Computed values

[DFT-r2SCAN] amorphous In-Ga-Zn oxide (In:Ga:Zn = 2:1:3), In atom (neighbours O at 2.13, 2.14, 2.21 and 2.23 Å; nearest metal Zn at 3.04 Å; 2.05 Å from the defect) with the most spin in its sphere at an O vacancy (charge +1; the missing O was bonded to 2 In and 2 Zn; nearest metals Zn at 2.0 Å, In at 2.0 Å, In at 2.4 Å, Zn at 2.8 Å and In at 3.4 Å) (remark: a learned potential made the glass; it may ionize in a larger cell; this form is never the stable one in HSE06): s-like net spin within the atom's PAW radius = 0.129 electrons, spin-up minus spin-down p occupancy of the atom's PAW sphere = 0.061 electrons, d spin density integrated over the atom's PAW sphere = 0.005 electrons